Calculated properties

a-InGaZnO (In:Ga:Zn = 1:1:4), O atom (of a hydroxyl; neighbours Zn at 2.06 Å (which has 3 O), In at 2.27 Å (6 O), In at 2.34 Å (6 O); H at 0.968 Å; 0.97 Å from the defect) at interstitial H (charge -1; as a hydroxyl; nearest metals Zn at 2.3 Å, In at 2.6 Å, Ga at 2.7 Å, In at 2.8 Å and Ga at 2.8 Å) | HSE06 ΔSCF on r²SCAN geometries (remark: a learned potential made the glass; it may ionize in a larger cell; metals trap two of the electrons, and in HSE06 such forms are almost never as stable as charge +1; without the cell's charged background, about 0.2 eV higher per unit of positive charge) | O 1s BE shift vs. mean O BE of the defect-free film: 1.46 eV